First-principles data

Crystal; Space group; Case; Functional; Remark; Specific surface energy [J m⁻²]
P1 Pb1 Se1 Y1(110) surface; P4/mmm, No. 123; film thickness 11.8 Å; PBE; -; 0.34
Fe1 Ni2 Pd2 Pt1(100) surface; C2, No. 5; film thickness 6.5 Å; EAM (force field); -; 1.76
LaGeSn; I-4m2; (100) surface, 8.7 Å film; PET-OMat-S (machine-learned potential); -; 0.59
Al1 Lu1 Ni1 Re1(110) surface; F4̄3m, No. 216; film thickness 6.7 Å; vdW-DF; doubtful: it includes the strain energy of another functional's geometry; 1.39
PbHCl; P63/mmc; (11-20) surface, 7.8 Å film; PBEsol; -; 0.15
rock-salt YBi; Fm-3m; (001) surface, 12.7 Å film; MACE-MPA-0 (machine-learned potential); -; 0.46
Ge2 Li2 Mg1 Sn1(112̄0) surface; R3m, No. 160; film thickness 4.5 Å; PBE; -; 0.51
NbFeZn2; P4/mmm; (110) surface, 3.9 Å film; PBE; doubtful: it includes the strain energy of another functional's geometry; 1.70
C2 Hf2 N3 Zr3(010) surface; Immm, No. 71; film thickness 9.1 Å; PET-OMAD-S (machine-learned potential); -; 1.58
chalcopyrite CuGaSe2; I-42d; (110) surface, 3.9 Å film; MACE-MPA-0 (machine-learned potential); -; 0.31
NiCu2; Fm-3m; (110) surface, 11.4 Å film; SevenNet-l3i5 (machine-learned potential); -; 1.22
MoGeSi; I4mm; (110) surface, 4.6 Å film; PBE; doubtful: it includes the strain energy of another functional's geometry; 1.83
CrSi2-type tantalum digermanide(0001) surface; -; film thickness 4.5 Å; PBE; doubtful: it includes the strain energy of another functional's geometry; 1.52
B1 zinc(II) oxide(110) surface; -; film thickness 9.0 Å; PBEsol+D3(BJ); -; 2.44
CsCNS; Pnma; (100) surface, 15.9 Å film; revTPSS; doubtful: it includes the strain energy of another functional's geometry; 0.08
Li7Sn2; Cmmm; (110) surface, 11.9 Å film; PET-MAD-S 1.6 (machine-learned potential); -; 1.07
Pb2 S1 Se1(112̄0) surface; R3̄m, No. 166; film thickness 10.8 Å; revPBE; doubtful: it includes the strain energy of another functional's geometry; 0.33
Ta2O5; Cmmm; (100) surface, 5.8 Å film; PBEsol; doubtful: it includes the strain energy of another functional's geometry; 0.75
Ga1 In1 Sb2(100) surface; Pmn2₁, No. 31; film thickness 4.5 Å; r2SCAN; -; 0.40
As1 Ga1 I1 Li1(112̄0) surface; R3m, No. 160; film thickness 12.4 Å; PBE+D3; doubtful: it includes the strain energy of another functional's geometry; 0.48
BaCu2As2; I4/mmm; (101) surface, 11.8 Å film; PET-MAD-S 1.6 (machine-learned potential); -; 0.72
clausthalite (lead(II) selenide); -; (001)-oriented surface, film thickness 9.2 Å; PBE+SOC; doubtful: it includes the strain energy of another functional's geometry; 0.26
Al3 In1 N4(010) surface; Cm, No. 8; film thickness 6.4 Å; PBEsol; -; 1.93
2H-zinc sulphide(101̄0) surface; -; film thickness 9.8 Å; PBE+D3; doubtful: it includes the strain energy of another functional's geometry; 0.64